Simulation summary

We ran r²SCAN+rVV10 on the ligand transfer F* + SnCl4 → Cl* + SnFCl3, which hands Cl to a top Al atom (originally bonded to 6 F) on α-AlF3(01-12) at its sixfold site (1.92 nm² cell) and found that its d_Cl-Al (new bond, product) is 2.14 Å.